Compound & Space group & Theory & Result \\
\hline
Ag3 Mg4 Pt1 Sb4 & P$\bar{4}$3m & LAK & mean density of states in a window of roughly ±0.4 eV centred on E$_{F}$ 0.222 states/eV per atom \\
Hf2 S2 Se3 Te1 V1 & Cm & r²SCAN+D3(BJ) & mean density of states in a window of roughly ±0.4 eV centred on E$_{F}$ 0.313 states/eV per atom; DOS spin polarization near E$_{F}$ 52.77 %; largest on-site spin moment 1.374 μ_B; energy relative to the composition-weighted average of Hf$_{3}$S$_{2}$Se$_{3}$Te and V$_{3}$S$_{2}$Se$_{3}$Te in their Cm forms 41.50 meV atom⁻¹ \\
Zr2VRe & R-3m & PBEsol & mean density of states in a window of roughly ±0.4 eV centred on E$_{F}$ 0.941 states/eV per atom; G$_{VRH}$ 58.94 GPa; Young's modulus E in the Hill approximation 157.0 GPa; second-order elastic constant C$_{11}$ 229.2 GPa; second-order elastic constant C$_{12}$ 114.8 GPa; second-order elastic constant C$_{13}$ 119.2 GPa \\
Cd2 Co6 In1 Sc3 & C2/m & PBEsol+SOC & mean density of states in a window of roughly ±0.4 eV centred on E$_{F}$ 1.075 states/eV per atom; largest on-site spin moment 0.275 μ_B; largest absolute orbital contribution to an atom's magnetic moment 0.025 μ_B \\
BaSrCaFeO5 & Imm2 & optB86b-vdW+U & mean density of states in a window of roughly ±0.4 eV centred on E$_{F}$ 0.190 states/eV per atom; DOS spin polarization near E$_{F}$ 94.34 %; largest on-site spin moment 3.757 μ_B \\
ordered In$_{0.5}$Al$_{0.5}$SbP$_{1.5}$As$_{0.5}$ & Amm2 & PBEsol & mean density of states in a window of roughly ±0.4 eV centred on E$_{F}$ 0.428 states/eV per atom; highest Γ-point phonon frequency of the simulation cell 387.7 cm⁻¹ \\
Hf1 Ir9 Ti2 & P$\bar{3}$m1 & r2SCAN & mean density of states in a window of roughly ±0.4 eV centred on E$_{F}$ 0.678 states/eV per atom; G$_{VRH}$ 174.0 GPa; Young's modulus E in the Hill approximation 440.8 GPa; highest Γ-point phonon frequency of the simulation cell 254.6 cm⁻¹; energy relative to the composition-weighted average of TiIr$_{3}$ and HfIr$_{3}$ in their Pm$\bar{3}$m forms 9.261 meV atom⁻¹; Hill-averaged Poisson ratio 0.267 \\
Ca4LaY3Zn4 & Cm & optB88-vdW & mean density of states in a window of roughly ±0.4 eV centred on E$_{F}$ 0.966 states/eV per atom \\
C1 Co2 La1 Ni1 & P4/mmm & HSE06 & mean density of states in a window of roughly ±0.4 eV centred on E$_{F}$ 0.277 states/eV per atom; highest Γ-point phonon frequency of the simulation cell 647.8 cm⁻¹ \\
TaNb7Pt4 & I4mm & r²SCAN+SOC & mean density of states in a window of roughly ±0.4 eV centred on E$_{F}$ 0.785 states/eV per atom; energy relative to the composition-weighted average of Nb$_{2}$Pt and Ta$_{2}$Pt in their P4/nmm forms 5.503 meV atom⁻¹ \\
Hf1 Ir2 Ti1 Y1 & F222 & rMS-RPBEl & mean density of states in a window of roughly ±0.4 eV centred on E$_{F}$ 0.823 states/eV per atom; energy relative to the composition-weighted average of YTi$_{2}$Ir$_{2}$ and YHf$_{2}$Ir$_{2}$ in their I4/mmm forms 16.45 meV atom⁻¹ \\
BaPdZnSi & R3m & r2SCAN & mean density of states in a window of roughly ±0.4 eV centred on E$_{F}$ 0.515 states/eV per atom; highest Γ-point phonon frequency of the simulation cell 313.0 cm⁻¹ \\